{"formula": "ScAlRh2", "sg": "Fm-3m", "case": "on the lattice of ScZrRh2", "xc": "HSE06", "calculated E_gap [eV]": 0.00}
{"formula": "CaAg2Cu4", "sg": "I4/mmm, no. 139", "xc": "r²SCAN+D4", "calculated E_gap [eV]": 0.00}